Crystal, Symmetry, Method, Result, observed
PaRuGe, Pnma, r2SCAN, density 11.68 g/cm³; energy above competing phases -2 meV/atom; cohesive energy 6.21 eV/atom; states at Fermi level 0.77 per eV per atom, -
K₆NaCaSc(CN₂)₆, P2/m, r2SCAN, density 2.33 g/cm³; energy above competing phases 7 meV/atom; cohesive energy 5.02 eV/atom, -
ZnBe₁₃S₁₅, P3m1, r2SCAN, density 2.56 g/cm³; energy above competing phases 64 meV/atom; cohesive energy 4.38 eV/atom, -
HgTe₆, C2, r²SCAN+rVV10, density 6.84 g/cm³; energy above competing phases 3 meV/atom; cohesive energy 2.27 eV/atom, -
CsBiSb, C2/m, r²SCAN+rVV10, density 5.81 g/cm³; energy above competing phases 32 meV/atom; cohesive energy 2.43 eV/atom, -
Ba3LaZr2Ti2N8, C2/m, r²SCAN+rVV10, density 5.96 g/cm³; energy above competing phases 46 meV/atom; cohesive energy 6.05 eV/atom; states at Fermi level 0.26 per eV per atom, -
Fe₄Co₈Ga₃Si, R3̄m, r2SCAN, density 8.58 g/cm³; energy above competing phases -2 meV/atom; cohesive energy 4.66 eV/atom; states at Fermi level 0.23 per eV per atom, -
Li2Mn5O10, P-1, r²SCAN+U, density 4.26 g/cm³; energy above competing phases 50 meV/atom, -
Li₃Pb₂Lu₃Te₈, R3̄m, r²SCAN+rVV10, density 6.90 g/cm³; cohesive energy 3.98 eV/atom, -
K₆PdH₂, P3̄m1, r²SCAN+rVV10, density 1.35 g/cm³; cohesive energy 1.74 eV/atom; states at Fermi level 0.366 per eV per atom, -
BeGa₂GeN₄, Pc, r2SCAN, density 5.61 g/cm³; energy above competing phases 11 meV/atom; cohesive energy 4.76 eV/atom, -
GeSiAs₂, Cm, r2SCAN, density 2.28 g/cm³; energy above competing phases 27 meV/atom; cohesive energy 3.63 eV/atom, -
Dy₄MgRu, F4̄3m, r2SCAN, density 8.11 g/cm³; states at Fermi level 0.94 per eV per atom, -
beta-yttrium disilicate, C2/m, r2SCAN, density 4.01 g/cm³; energy above competing phases -23 meV/atom; cohesive energy 6.91 eV/atom, "density = 4.05 g/cm³ (keiviite, monoclinic, thortveitite group)"
MgCdSb₄, F222, r²SCAN+rVV10, density 5.60 g/cm³; energy above competing phases 30 meV/atom; cohesive energy 2.52 eV/atom, -
Ti₃Nb₄WC₈, R3̄m, r2SCAN, density 7.71 g/cm³; cohesive energy 7.50 eV/atom; states at Fermi level 0.316 per eV per atom, -
Mn₃Fe₃Ge₂, P6̄m2, r2SCAN, density 7.60 g/cm³; energy above competing phases 99 meV/atom; cohesive energy 3.96 eV/atom; states at Fermi level 0.56 per eV per atom, -
Hg₂TlBi₂, I4/mmm, r²SCAN+rVV10, density 11.97 g/cm³; energy above competing phases 115 meV/atom; cohesive energy 1.70 eV/atom; states at Fermi level 0.44 per eV per atom, -
TiFe, Pm-3m, r2SCAN, density 6.77 g/cm³; states at Fermi level 0.18 per eV per atom, density = 6.5 g/cm³ (CsCl type)
Li₂PtSi, F4̄3m, r2SCAN, density 7.78 g/cm³; energy above competing phases 15 meV/atom; cohesive energy 4.08 eV/atom; states at Fermi level 0.32 per eV per atom, -
TlNbI6, R3, r²SCAN+rVV10, density 5.47 g/cm³; energy above competing phases 16 meV/atom; cohesive energy 2.79 eV/atom, -
HfNb₃O₆, R3̄, r2SCAN, density 6.58 g/cm³; energy above competing phases -16 meV/atom; cohesive energy 7.16 eV/atom, -
Li₅Zn₂Ni₃In₅O₁₅, C2, r2SCAN, density 6.28 g/cm³; energy above competing phases 31 meV/atom; cohesive energy 4.37 eV/atom, -
Sr6ZrO8, Fm-3m, r2SCAN, density 4.74 g/cm³; energy above competing phases 19 meV/atom; cohesive energy 5.76 eV/atom, -